Computed values

Within DFT-PBEsol, a thin (100)-oriented layer of silver nickel oxide (around 10 Å in thickness, indices relative to the ordered structure's axes, outermost O exchanged for Se) is found to have a net magnetic moment of 0.1 μB/atom.
Within DFT-r2SCAN, a germanium atom occupying a gallium lattice site in C1 Co3 Ga1 (space group Pm-3m) (substituted fraction x = 1/7) is found to have a substitution energy of 0.7 eV.
Within DFT-PBEsol, In2 P2 Sr1(11-20) (space group R-3m) (6.1 Å thick) is found to have a surface energy of 0.9 J/m2.
Within DFT (LDA), an aluminum atom occupying a silicon lattice site in Sc3 Si2 (space group P4/mbm) (substituted fraction x = 1/12) is found to have a density of states within about 0.4 eV of the Fermi level of 0.966 states/eV per atom.